Rh(acac)3-based thermal ALD of rhodium on rhodium (111) with N2H4 as the reactant gas (doses: 10 Pa for 2 s then 100 Pa for 10 s, with 5 s purges, acac: acetylacetonate) was studied in a mean-field microkinetic model on rev-vdW-DF2 (worse than guessing on published processes) (remark: this model missed its lab check; the model has no sink for the precursor's carbon, so any that stays limits growth; no growth of Rh, with solid C favoured; that may be false, as this functional puts deposition too far uphill), where its net Rh growth per cycle (100 °C) equals 0.00 atoms/nm² and its net Rh growth per cycle (200 °C) equals 0.11 atoms/nm².